{"formula": "Mo(100) grown on LiF(100)", "xc": "r²SCAN+rVV10", "remark": "this method failed a lab check: work of separation", "ideal work of separation (W_sep) [J m-2]": 0.579}
{"formula": "cubic CdS(110) grown on BaS(100)", "xc": "r²SCAN+rVV10", "ideal work of separation (W_sep) [J m-2]": 0.485, "shortest film–substrate distance [Å]": 2.61, "interface dipole potential [eV]": 2.02}
{"formula": "GaSb/Hg0.125Cd0.8125Mg0.0625Se heterojunction grown on GaSb(110)", "xc": "HSE06 + SOC", "VBO (GaSb relative to Hg0.125Cd0.8125Mg0.0625Se) [eV]": 1.38, "calculated bandgap of GaSb [eV]": 0.593, "calculated bandgap of Hg0.125Cd0.8125Mg0.0625Se [eV]": 1.24}
{"formula": "BaPd(010) grown on NbRuSb(110), coincidence cell 2", "xc": "r²SCAN+rVV10", "remark": "this method failed a lab check: work of separation", "ideal work of separation (W_sep) [J m-2]": 1.47}
{"formula": "HfC(100) grown on CaO(100), coincidence cell 2", "xc": "r²SCAN+rVV10", "remark": "this method failed a lab check: work of separation", "ideal work of separation (W_sep) [J m-2]": 0.645}
{"formula": "monoclinic Al2O3(100) grown on BaSnO3(100)", "xc": "r²SCAN+rVV10", "ideal work of separation (W_sep) [J m-2]": 2.20, "shortest film–substrate distance [Å]": 1.93, "interface dipole potential [eV]": 0.748}
{"formula": "CoPt(101) grown on Hf2S(0001)", "xc": "r²SCAN+rVV10", "ideal work of separation (W_sep) [J m-2]": 5.01, "shortest film–substrate distance [Å]": 2.57, "contact potential difference Φ(CoPt) − Φ(Hf2S) [eV]": 0.804}
{"formula": "TiAl(101)/Sr-terminated orthorhombic perovskite-structured SrHfO3(101) interface", "xc": "r²SCAN+rVV10 with HSE06 band edges", "electron Schottky barrier [eV]": 1.58}
{"formula": "LaB6(111) grown on InSiTe3(0001)", "xc": "r²SCAN+rVV10", "remark": "this method failed a lab check: work of separation", "ideal work of separation (W_sep) [J m-2]": 0.436}
{"formula": "Ag3PS4(010) grown on CaCrO4(100)", "xc": "r²SCAN+rVV10", "ideal work of separation (W_sep) [J m-2]": 0.568, "shortest film–substrate distance [Å]": 2.37, "interface dipole potential [eV]": 0.0952}
{"formula": "single-layer MoTe2 in contact with As(01-12)", "xc": "r²SCAN+rVV10", "Wad (unrelaxed) [J m-2]": 0.360, "out-of-plane spacing between the 2D layer and the electrode [Å]": 3.49, "WF of the contact [eV]": 4.48, "vacuum-level shift ΔE_vac upon sheet adsorption [eV]": -0.107}
{"formula": "Hg0.4375Zn0.5625Se0.9375Te0.0625/MgS1−xSex (x = 0.75) heterojunction grown on CdS0.9375Se0.0625(001)", "xc": "HSE06 + SOC", "CBO (MgS0.25Se0.75 relative to Hg0.4375Zn0.5625Se0.9375Te0.0625) [eV]": 1.49, "VBO (Hg0.4375Zn0.5625Se0.9375Te0.0625 relative to MgS0.25Se0.75) [eV]": 1.24, "calculated bandgap of Hg0.4375Zn0.5625Se0.9375Te0.0625 [eV]": 0.897, "calculated bandgap of MgS0.25Se0.75 [eV]": 3.63}
{"formula": "film of LiZnN(110) on cubic HfO2(110)", "xc": "r²SCAN+rVV10 with HSE06 band edges", "VBO (LiZnN relative to HfO2) [eV]": 1.84, "CBO (LiZnN relative to HfO2) [eV]": -1.69}
{"formula": "Ca3Ti2O7(100) grown on Li2Te(111)", "xc": "r²SCAN+rVV10", "ideal work of separation (W_sep) [J m-2]": 0.981, "shortest film–substrate distance [Å]": 1.79, "interface dipole potential [eV]": -1.16}
{"formula": "NiSi(001) grown on Zr3N4(101)", "xc": "r²SCAN+rVV10", "remark": "this method failed a lab check: work of separation", "ideal work of separation (W_sep) [J m-2]": 2.63}
{"formula": "NdZn(110) grown on LaZn(110)", "xc": "r²SCAN+rVV10", "ideal work of separation (W_sep) [J m-2]": 2.07, "shortest film–substrate distance [Å]": 3.18, "contact potential difference Φ(NdZn) − Φ(LaZn) [eV]": 0.165}
{"formula": "SnS2 on PbI2", "xc": "r²SCAN+rVV10", "interfacial binding energy (Eb) [meV Å⁻²]": 9.82, "d_interlayer [Å]": 3.60, "interface dipole energy [eV]": 0.0442}
{"formula": "Eu/AlSb(001) metal-semiconductor junction", "xc": "r²SCAN with HSE06 band edges", "remark": "this method failed a lab check: a barrier's change between two contacts on one III–V crystal; this method failed a lab check: a barrier's change between two nitrides or other such compounds on Si or Ge", "electron Schottky barrier [eV]": 0.594, "hole Schottky barrier [eV]": 0.977}
{"formula": "InP1−xSbx (x = 0.25)/InAs heterojunction grown on InAs(001)", "xc": "HSE06 + SOC", "CBO (InAs relative to InP0.75Sb0.25) [eV]": -0.388, "VBO (InP0.75Sb0.25 relative to InAs) [eV]": 0.0376, "calculated bandgap of InP0.75Sb0.25 [eV]": 0.650, "calculated bandgap of InAs [eV]": 0.300}
{"formula": "Nd2O3(0001) grown on ZnO(0001)A", "xc": "r²SCAN+rVV10", "ideal work of separation (W_sep) [J m-2]": 2.13, "shortest film–substrate distance [Å]": 2.00, "interface dipole potential [eV]": 0.676}
{"formula": "AlxGa1−xN (x = 0.625)/AlxGa1−xN (x = 0.6875) heterojunction grown on Al0.6875Ga0.3125N(10−10)", "xc": "HSE06 + SOC", "remark": "this method failed a lab check: barrier for holes", "VBO (Al0.625Ga0.375N relative to Al0.6875Ga0.3125N) [eV]": 0.0596}
{"formula": "film of CdP2(100) on ZnO(11-20)", "xc": "r²SCAN+rVV10 with HSE06 band edges", "VBO (CdP2 relative to ZnO) [eV]": 1.67, "CBO (CdP2 relative to ZnO) [eV]": 1.26}
{"formula": "amorphous Ti0.9Ga0.1O1.95 on 4H-SiC", "xc": "r²SCAN with hybrid band edges", "remark": "a learned potential made the glass", "valence band offset (VBO, hole barrier) [eV]": 1.96}
{"formula": "CuAu(101) on YVO4(110) (zircon structure)", "xc": "r²SCAN+rVV10 with HSE06 band edges", "electron Schottky barrier [eV]": 0.414}